Q: What does r2SCAN+rVV10 give for α-Y<sub>2</sub>TiO<sub>5</sub>?
A: The mass density is 4.78 g/cc, the E<sub>hull</sub> (compound itself excluded from the hull) is -12 meV per atom and the E<sub>coh</sub> per atom is 7.27 eV per atom.

Q: What does r2SCAN give for Mg<sub>2</sub>VRh<sub>5</sub>B<sub>2</sub> in P4/mbm?
A: The modulus of rigidity is 96 GPa and the tensile modulus is 250 GPa.

Q: What does Boltzmann equation in PBEsol give for tetragonal ZrOS (temperature: 300, grain: 20)?
A: The directionally averaged lattice thermal conductivity κ<sub>l</sub> at 300 K from the phonon BTE with PBEsol force constants is 18.91 W/(m K), the phonon thermal conductivity κ<sub>ph</sub> in the direction where it is lowest, from the Boltzmann equation with the PBEsol functional at 300 K is 13.84 W/(m K), the ratio of highest to lowest directional lattice thermal conductivity at 300 K from the Boltzmann transport equation with PBEsol is 1.55, the mean relative phonon linewidth at 300 K (BTE, PBEsol) is 0.81 %, the ratio of off-diagonal to total phonon thermal conductivity at 300 K in a PBEsol BTE calculation is 1.18 % and the average lattice thermal conductivity for a grain size of 20 nm at 300 K (BTE, PBEsol) is 8.38 W/(m K).

Task: estimate the r2SCAN+rVV10 result for the (213) surface of AgCuZnSnSe4 in I-4 (remark: may be polar).
Answer: surface energy 0.57 J/m2